Computed values

Q: What does MACE-MPA-0 (machine-learned potential) give for the (100) Zr₄N₅ surface [#87] (10.8 Å film)?
A: The surface energy is 1.58 J/m2.

Task: estimate the MS-PBEl result for the (101̄1) Rh₂Co₃ surface [#166] (8.9 Å film) (remark: doubtful: it includes the strain energy of another functional's geometry).
Answer: surface energy 2.40 J/m2